DFT results

- Ru-Pt compound Ru3Pt2 (P-3m1): MACE-MPA-0 (machine-learned potential) elastic constant C11 206.1 GPa, elastic constant C12 271.9 GPa, elastic constant C13 139.4 GPa, elastic constant C33 274.7 GPa, elastic constant C44 8.01 GPa
- AuCrS2 (P-3m1): PET-OMat-S (machine-learned potential) elastic constant C11 117.2 GPa, elastic constant C12 67.08 GPa, elastic constant C13 71.32 GPa, elastic constant C33 118.1 GPa, elastic constant C44 -49.14 GPa
- ordered Mg0.5Zn0.5Se (R-3m): DFT (PBE) (remark: doubtful: the cell is unstable against strain in DFT) elastic constant C11 103.8 GPa, elastic constant C12 55.63 GPa, elastic constant C13 36.95 GPa, elastic constant C33 122.4 GPa, elastic constant C44 12.76 GPa
- Cu-Al compound CuAl2 (I4/mmm): MACE-MPA-0 (machine-learned potential) elastic constant C11 123.0 GPa, elastic constant C12 87.73 GPa, elastic constant C13 66.61 GPa, elastic constant C33 144.0 GPa, elastic constant C44 -2.44 GPa
- cuprite-type Ag2O: DFT (PBEsol) elastic constant C11 88.48 GPa, elastic constant C12 86.83 GPa, elastic constant C44 -2.50 GPa
- Ni5B (nickel boride) (I4/mmm): PET-OMat-S (machine-learned potential) elastic constant C11 189.1 GPa, elastic constant C12 239.5 GPa, elastic constant C13 172.9 GPa, elastic constant C33 233.7 GPa, elastic constant C44 45.30 GPa
- SrAl2TiO6 (strontium aluminum titanium oxide) (P4/mmm): rigid-ion Morse (force field) elastic constant C11 207.1 GPa, elastic constant C12 224.1 GPa, elastic constant C13 131.5 GPa, elastic constant C33 314.7 GPa, elastic constant C44 36.18 GPa
- Cl1 O4 Sc1 Y2 (P4/mmm): SevenNet-0 (machine-learned potential) elastic constant C11 166.0 GPa, elastic constant C12 67.14 GPa, elastic constant C13 14.65 GPa, elastic constant C33 101.0 GPa, elastic constant C44 -17.75 GPa